First-principles data

1. gas-phase conversion of Al(CH3)2Cl to Al(SiCl3)(CH3)2 via silylation by Si2Cl6 with release of SiCl4: ωB97X-D3(BJ) new Al–Si bond length in the first product 2.44 Å, Mayer's bond order for the new aluminum-silicon bond in the first-listed product 0.79, Hirshfeld stockholder charge on the first product's aluminum atom 0.52 e, r_Si–Cl (new bond in product 2) 2.02 Å, MBO(Si–Cl) for the new bond in the second product 1.25, charge on the silicon centre in the second product by Hirshfeld partitioning 0.34 e